Computed values

- cubic ClGa3Na4O12Si3 (P-43n), at 300 K: r2SCAN meta-GGA κ_lat 3.9 W m⁻¹ K⁻¹, κ_L (isotopically pure) 3.9 W m⁻¹ K⁻¹, lattice thermal conductivity at a grain size of 100 nm 2.2 W m⁻¹ K⁻¹, lattice component of thermal diffusivity 2.0 mm²/s, ρc_v 1.91 MJ/(m³ K), anharmonic linewidth/frequency (heat-capacity-weighted, %) 2.4
- rhombohedral BS, at 300 K: r²SCAN+rVV10 κ_lat 150 W m⁻¹ K⁻¹, κ_L (isotopically pure) 170 W m⁻¹ K⁻¹, lattice thermal conductivity at a grain size of 100 nm 50 W m⁻¹ K⁻¹, lattice component of thermal diffusivity 80 mm²/s, ρc_v 1.91 MJ/(m³ K), anharmonic linewidth/frequency (heat-capacity-weighted, %) 0.25